Calculated properties

At the PBEsol level, monoclinic IrFe₂(110) surface [No. 12] (d_slab = 7.9 Å) shows a surface energy γ of 3.20 J/m^2.
At the r2SCAN+SOC level, arsenic replacing tin (next to 1 Ge and 3 Si) in triclinic ordered Si₀.₅Ge₀.₁₈₇₅Sn₀.₃₁₂₅ [No. 1] (sublattice concentration 1/10) (remark: doubtful: it includes the strain energy of another functional's geometry) shows a substitution energy E_sub of 0.47 eV.
According to PBEsol, tetragonal germanium diselenide [No. 92] has a CBM effective mass of 0.56 m₀.
At the r²SCAN level, the (010) surface of Ba2AgCu [P21/m] (4.6 Å film) shows a surface energy γ of 0.46 J/m^2.
At the r²SCAN level, iridium replacing nickel in L12 SnNi₃ [No. 221] (sublattice concentration 1/24) shows a substitution energy E_sub of 0.28 eV.
At the HSE06 level, the (101) surface of Y5PtAu4 [P4/mmm] (3.5 Å film) (remark: doubtful: it includes the strain energy of another functional's geometry) shows a surface energy γ of 1.37 J/m^2.
At the optB88-vdW level, antimony replacing tellurium (next to 2 Ti and 1 Zr) in monoclinic TiZrSe₃Te [No. 6] (sublattice concentration 1/4) (remark: doubtful: it includes the strain energy of another functional's geometry) shows a substitution energy E_sub of 1.13 eV.
According to HSE06, tetragonal AlAu(110) surface [No. 129] (d_slab = 10.0 Å) (remark: doubtful: it includes the strain energy of another functional's geometry) has a surface energy γ of 0.49 J/m^2.
According to HSE06, La2Rh3AuSb4 [P-4m2] has a N(E) within ~0.4 eV of E_F of 0.349 states/eV per atom.
At the PBEsol+DMFT level, a neutral calcium vacancy in cubic CrCaNaH₆ [No. 216] (simulation box of 36 atoms) shows a maximum dynamically screened moment of a d shell in the paramagnetic state of 2.748 μB and a largest unscreened (instantaneous) d-shell local moment of 3.035 μB.
According to BEEF-vdW, neutral nickel on the iridium site in hexagonal Ni₅Ir [No. 189] (simulation box of 36 atoms) (remark: doubtful) has a total spin moment m_s of the cell of 24.89 μB.
At the LDA level, triclinic In₂KCsO₂ [No. 1] shows a calculated band gap E_g of 0.73 eV.
According to HISS+SOC, a 2D form of rhombohedral uranyl fluoride [No. 166] (1L) has an electron affinity χ of 5.05 eV.
According to LDA, monoclinic Al₂Ga₂SbP₃ [No. 6] has a hole effective mass (harmonic mean over directions) of 0.206 m₀ and an energy of mixing ΔE_mix (reference states: GaAlSb₂ and GaAlP₂, both in space group R3m) of 47.24 meV atom⁻¹.
According to rev-vdW-DF2, monoclinic Al₂AuZr₂ [No. 12] has a N(E) within ~0.4 eV of E_F of 0.638 states/eV per atom.
At the PBEsol+DMFT level, a (100) film of Fe7Ni3 (about 13 Å thick ({110} on the underlying cubic axes)) shows a maximum dynamically screened moment of a d shell in the paramagnetic state of 2.606 μB and a largest unscreened (instantaneous) d-shell local moment of 2.807 μB.